{"compound": "(001) surface of rutile (P42/mnm) GeO2", "system": "water chemical potential of -1.0 eV referenced to the isolated H2O molecule at 0 K, most stable termination found", "method": "r2SCAN+rVV10", "remark": "not checked against measurements", "water areal density [H2O per nm²]": 10.3}